[B2GP-PLYP-D3(BJ)//ωB97X-D3(BJ)] gas-phase dissociative electron attachment e⁻ + BiMe2 → BiMe⁻ + CH3 (remark: not checked against measurements): 0 K thermochemical threshold energy = 0.73 eV
[transition-state theory on r2SCAN+rVV10] clean W(110), reaction HfCp(NMe2)3 → C11H22HfN3* + H* (by C-H scission; HfCp(NMe2)3 = (cyclopentadienyl)tris(dimethylamido)hafnium) at a full inhibitor layer of butylphosphonic acid (bound by BuPO3H2 → PC4H10O3* + ½ H2; 5.4 per nm²), less one molecule per cell,, 10 Pa gas pressure, 1.48 nm² cell (remark: not checked against measurements; from a constrained structure, not a true saddle; the final products' energy is unknown; the reference layer relaxed to a lower form; with estimated vibrations): log10 of the site-normalized net reaction rate in s⁻¹ at 150 °C, with competing channels neglected = -67.2, log10 of the site-normalized net reaction rate in s⁻¹ at 250 °C, with competing channels neglected = -55.7, log10 of the site-normalized net reaction rate in s⁻¹ at 350 °C, with competing channels neglected = -47.9
[HSE06 on r2SCAN geometries] AlN (space group P63mc), Si on Al's site at the threading edge (a-type) dislocation, Burgers vector 1/3⟨11-20⟩, line along [0001], glide plane (1-100), core structure: 4 ring, one defect per 10.0 Å of line (remark: not checked against measurements): stable q (core site, EF − EV = Eg/2) = 1 e, most stable charge state in the bulk with the Fermi level at mid-gap = 1 e, +1/0 charge-state transition energy at the dislocation core, referenced to the bulk valence band edge = 3.38 eV, 0/-1 charge-state transition energy at the dislocation core, referenced to the bulk valence band edge = 3.58 eV
[rev-vdW-DF2] WCl6 on Si-terminated tetragonal WSi2(112) (remark: some starts fell apart, so it may be short-lived): ΔZPE_ads = 0.01 eV, net charge of the adsorbed species by Bader analysis = -1.28 e, ΔΦ (after minus before adsorption) at one adsorbate per 1.24 nm² = 0.74 eV, maximum harmonic vibrational wavenumber of the adsorbate = 386 cm^-1